DFT results

| crystal | symmetry | case | method | remark | result |
|---|---|---|---|---|---|
| RhPtNi2Ge2 | P4mm, No. 99 | - | MACE-MPA-0 (machine-learned potential) | - | Hill shear modulus 31.51 GPa; E_Hill 89.26 GPa; c11 214.6 GPa; c12 166.1 GPa; c13 143.3 GPa; c33 272.7 GPa |
| Cs2KRhCl6 | Fm-3m, No. 225 | Ba_K defect, substitution level 1/4 | DFT (PBEsol) | - | total spin moment m_s of the cell 1 μB; maximum local spin moment 0.208 μB |
| MgLa2Zn | P4/mmm, No. 123 | - | DFT (PBEsol) | - | DOS near E_F (about ±0.4 eV) 0.940 states/eV per atom |
| Cd2ZnSeTe2 | I-4m2, No. 119 | (100)-oriented surface, slab thickness = 6.6 Å | rVV10 | doubtful: it includes the strain energy of another functional's geometry | surface energy σ 0.42 J/m² |
| HfTa2Nb5N8 | P1, No. 1 | V_N^{0} defect (site 1 of 8), 32-atom supercell, referenced to the pure elements | WC | doubtful: it includes the strain energy of another functional's geometry | defect formation energy 3.62 eV |
| Ta2Pt2SiGe | Pm, No. 6 | - | hybrid DFT (HSE06) | - | incompressibility 210 GPa |
| Ba2CaFeO6 | Fm-3m | (110) surface, 5.8 Å film | DFT-LDA | - | maximum local spin moment 1.586 μB |
| NbPt12Al3 | P4/mmm, No. 123 | Si_Al defect (site 2 of 2), substitution level 1/6 | hybrid DFT (HSE06) | - | energy of substitution 1.36 eV |
| TaSi3C4 | P3m1, No. 156 | substitutional vanadium impurity at the Si site (site 2 of 3), substitution level 1/12 | MACE-MPA-0 (machine-learned potential) | - | energy of substitution 0.76 eV |
| YGa3 | Pm-3m, No. 221 | Ca_Y defect, substitution level 1/8 | DFT (PBEsol) | - | energy of substitution 1.08 eV |
| Hf6PdSb | Pm-3, No. 200 | - | DFT (r2SCAN) | - | DOS near E_F (about ±0.4 eV) 0.886 states/eV per atom; Hill shear modulus 58.39 GPa; E_Hill 151.4 GPa; c11 232.1 GPa; c12 70.49 GPa; c44 46.87 GPa |
| ScIn2GaN4 | Cm | (010) surface, 8.0 Å film | DFT (r2SCAN) | - | average distance from each atom to its closest neighbor 2.089 Å; slab thickness d between the centres of the outermost atoms 6.569 Å; shortest interatomic distance 1.929 Å |